rhombohedral Ti2Se3 (10-11) in R-3c, 5.2 Å thick film by LDA → EA 4.88 eV
cubic Mo3V in Fm-3m by r2SCAN → density of states N(E) averaged over approximately EF ± 0.4 eV 0.515 states/eV per atom
trigonal Sc2C in P-3m1, Si_C center, 1 out of 9 by TM → density of states N(E) averaged over approximately EF ± 0.4 eV 0.827 states/eV per atom
monoclinic NbTaK2O6 in Cm, Zr_Nb center, 1 out of 4 by PET-OMat-S+D3(BJ) (machine-learned potential) → energy of substitution -0.95 eV
MnFeNiGa in F-43m, (110) surface, 4.0 Å film by r2SCAN → work function φ 4.28 eV
orthorhombic GaFe5 (100) in Cmmm, 5.9 Å thick film by PBEsol → density of states N(E) averaged over approximately EF ± 0.2 eV 1.007 states/eV per atom, near-EF spin polarization -27.31 %, largest atomic spin magnetic moment 2.538 Bohr magnetons
hexagonal InV4C2Sb in P-6m2, W_V center (site 2 of 2), 1 out of 16 by optB88-vdW (remark: doubtful: it includes the strain energy of another functional's geometry) → energy of substitution 0.90 eV
orthorhombic Sn2Pb3SeTe4 in Imm2 by PBEsol (remark: without LO-TO splitting) → highest optical phonon frequency at Γ 125 cm⁻¹
rhombohedral ZnTe in R-3m, two-dimensional structure, thickness 1 layer by mTASK → hole conductivity effective mass (directional harmonic mean) 0.265 m0
hexagonal Cu6Ba2P3 (10-10) in P-62m, 13.3 Å thick film by SevenNet-0 (machine-learned potential) → E_surf 0.38 J m⁻²
orthorhombic Al5Ir6Zr (010) in Cmmm, 18.8 Å thick film by SCAN+rVV10 → density of states N(E) averaged over approximately EF ± 0.2 eV 0.436 states/eV per atom
SrTeO4 in C2/c, (001) surface, 8.2 Å film by LDA → E_vac − E_VBM 5.97 eV